Simulation summary

According to r²SCAN, titanium tantalum oxide (TiTaO4) [I41md, no. 109] has a shear modulus μ of 100 GPa and a Young modulus of 261 GPa.
According to r²SCAN, ZrTi7N8 [Fm-3m] has a shear modulus μ of 189 GPa and a Young modulus of 465 GPa.
According to r2SCAN+rVV10, In15NiSe16S8 [Cm, no. 8] has a shear modulus μ of 8 GPa and a Young modulus of 21 GPa.
According to r²SCAN, Ga3Li2SbO8 [R-3m, no. 166] has a shear modulus μ of 78 GPa and a Young modulus of 196 GPa.
At the r²SCAN level, titanium tantalum tungsten boride (Ti2TaWB4) [Pmm2, no. 25] shows a shear modulus μ of 228 GPa and a Young modulus of 535 GPa.
At the r²SCAN level, the Ti-Re compound Ti5Re11 [Pm-3m, no. 221] shows a shear modulus μ of 158 GPa and a Young modulus of 402 GPa.
At the r2SCAN+rVV10 level, LiPN2 [I-42d] shows a shear modulus μ of 107 GPa and a Young modulus of 258 GPa.
At the r²SCAN level, Nb2NiSi2 [Immm] shows a shear modulus μ of 136 GPa and a Young modulus of 337 GPa.
At the r2SCAN+rVV10 level, calcium indium selenide (CaIn2Se4) [Cccm, no. 66] shows a shear modulus μ of 19 GPa and a Young modulus of 48 GPa.
At the r²SCAN level, rubidium yttrium oxide (Rb5YO4) [Pbca, no. 61] shows a shear modulus μ of 10 GPa and a Young modulus of 27 GPa.
At the r2SCAN+rVV10 level, calcium platinum antimonide (CaPtSb) [Pnma, no. 62] shows a shear modulus μ of 42 GPa and a Young modulus of 111 GPa.
At the r²SCAN level, the Sr-Mg-Pd compound SrMg4Pd2 [P42/mnm, no. 136] shows a shear modulus μ of 23 GPa and a Young modulus of 60 GPa.
According to r²SCAN, yttrium fluoroselenide (YSeF) [Cmcm, no. 63] has a shear modulus μ of 25 GPa and a Young modulus of 66 GPa.
According to r²SCAN, gallium tin oxide (Ga4SnO8) [C2/m, no. 12] has a shear modulus μ of 73 GPa and a Young modulus of 190 GPa.
At the r2SCAN+U level, strontium copper iron oxide (Sr7Cu16FeO24) [Cm, no. 8] shows a shear modulus μ of 48 GPa and a Young modulus of 124 GPa.
According to r²SCAN, Sc2TeS2 [Immm, no. 71] has a shear modulus μ of 33 GPa and a Young modulus of 83 GPa.